Relaxed structures from a DFT study of gaseous Cr(CO)5(NCMe); name: (acetonitrile)pentacarbonylchromium

They can include metastable forms and fragments. An ion may have rearranged or come apart. Learned potentials proposed many of the starting structures.

The neutral form of Cr(CO)5(NCMe) (7 C, 1 Cr, 3 H, 1 N and 5 O atoms, singlet), relaxed in ωB97X-D3(BJ):
17
pbc="F F F"
Cr -0.458 0.413 -1.007
C -2.213 0.254 -0.276
O -3.276 0.168 0.137
C -1.178 1.067 -2.592
O -1.621 1.47 -3.573
C -0.584 -1.365 -1.687
O -0.674 -2.419 -2.122
C 1.295 0.573 -1.74
O 2.334 0.68 -2.207
C -0.338 2.193 -0.332
O -0.278 3.271 0.045
C 1.356 -1.223 2.979
C 0.789 -0.713 1.732
N 0.344 -0.313 0.755
H 2.204 -0.593 3.286
H 1.707 -2.254 2.834
H 0.592 -1.209 3.768

The cation of Cr(CO)5(NCMe) (7 C, 1 Cr, 3 H, 1 N and 5 O atoms, charge +1, doublet), relaxed in ωB97X-D3(BJ):
17
pbc="F F F"
Cr -0.456 0.421 -1.013
C -2.256 0.381 -0.191
O -3.279 0.373 0.288
C -1.214 1.128 -2.703
O -1.643 1.531 -3.666
C -0.556 -1.428 -1.713
O -0.593 -2.483 -2.114
C 1.362 0.442 -1.794
O 2.4 0.435 -2.241
C -0.338 2.252 -0.273
O -0.283 3.293 0.162
C 1.331 -1.233 2.965
C 0.773 -0.718 1.72
N 0.334 -0.312 0.742
H 2.181 -0.604 3.268
H 1.676 -2.266 2.814
H 0.562 -1.212 3.75

The anion of Cr(CO)5(NCMe) (7 C, 1 Cr, 3 H, 1 N and 5 O atoms, charge -1, doublet), relaxed in ωB97X-D3(BJ):
17
pbc="F F F"
Cr -0.436 0.379 -1.354
C -1.59 -0.292 -0.046
O -2.307 -0.691 0.775
C -1.647 1.523 -2.077
O -2.424 2.259 -2.534
C -0.865 -1.086 -2.457
O -1.148 -1.977 -3.14
C 0.972 0.837 -2.519
O 1.823 1.139 -3.244
C 0.231 1.594 -0.1
O 0.63 2.347 0.689
C 0.853 -0.756 2.351
C 1.677 -1.507 3.302
N 2.322 -2.095 4.052
H 1.013 0.324 2.478
H -0.211 -0.981 2.509
H 1.108 -1.019 1.314
